DFT results

crystal & space group & theory & remark & energy of mixing from Pb5MgSe3S3 and Pb5MgTe3Se3 in the P4/mmm structure [meV/atom] \\
\hline
Pb10Mg2Te3Se6S3 & I4/mmm & LDA & doubtful: it includes the strain energy of another functional's geometry & 10.02 \\
Pb10Mg2Te5Se6S & I4mm & HSE06 & doubtful: the cell and its end members may not have kept one structure & 4.248 \\